HSE06+D3(BJ) gives monoclinic benzene (C6H6) a CBM effective mass of 1.41 m₀.

PBEsol predicts that YSc3In2N6 in Amm2 (-2.4% biaxial strain in the (001) plane) (remark: doubtful) has a CBM effective mass of 0.33 m₀.

GFN1-xTB (tight binding) predicts that SbB3N4 in Cm (in the unit cell of AlB3N4) (remark: doubtful: it relaxed to a cell whose proportions differ from the given one's by over 8%) has a CBM effective mass of 1.20 m₀.

LDA predicts that Al2TeO6 in P-31m (+3% biaxial strain in the (11-20) plane, other dimensions held) has a CBM effective mass of 0.27 m₀.

rVV10 gives C10H6O6 in C2/c (under 4.5 GPa) a CBM effective mass of 2.22 m₀.

optB86b-vdW gives C2N2O in Cmce a CBM effective mass of 0.99 m₀.

r²SCAN+D3(BJ) gives C4H5N3O2 in P1 (+3% uniaxial strain parallel to [100]) (remark: doubtful) a CBM effective mass of 2.58 m₀.

rVV10 predicts that CH6F6N3As in R-3m has a CBM effective mass of 1.16 m₀.

PBEsol gives In2NbSbO8 in P2 a CBM effective mass of 0.37 m₀.

r2SCAN gives Te2O2SeS in Pm (+2% (001) biaxial strain) a CBM effective mass of 0.28 m₀.

HSE06+D3 predicts that C14H4Br10 in P-1 (under 2 GPa) has a CBM effective mass of 0.62 m₀.

HSE06 gives Cu2ZnCdGa2S6 in P1 (-1.2% (001) biaxial strain) a CBM effective mass of 0.19 m₀.

WC gives yttrium niobium oxide (YNbO4) in P-4m2 (remark: doubtful) a CBM effective mass of 0.59 m₀.

r²SCAN+D3(BJ)-ATM predicts that Cs2K3AuO2Te in P-4m2 (in the unit cell of K3Rb2AuO2Te) has a CBM effective mass of 1.14 m₀.

r²SCAN+D3(BJ) predicts that Sn2SSe3 in Cm has a CBM effective mass of 0.55 m₀.

rVV10 gives Si2HCl5 in P21/c (under 0.5 GPa) (remark: doubtful) a CBM effective mass of 1.99 m₀.